Task: estimate the HSE06 hybrid DFT result for the v_Ga-F_N associate in wurtzite gallium(III) nitride in P63mc (remark: shallow levels aren't counted).
Answer: maximum stable charge 2 e and most negative stable charge state -1 e

Task: estimate the HSE06 hybrid DFT result for the Sc_Hf-Ca_Hf associate in monoclinic hafnium dioxide in P21/c (remark: the host may rearrange around Ca_Hf–Sc_Hf(0); shallow levels aren't counted).
Answer: maximum stable charge 0 e